First-principles data

With r²SCAN, we obtain for KLiTa4Te3 (space group Cmcm, orthorhombic) a volume of 24.7 Å³ per atom.
With r²SCAN, we obtain for Li4UO5 (space group I4/m) a volume of 9.9 Å³ per atom.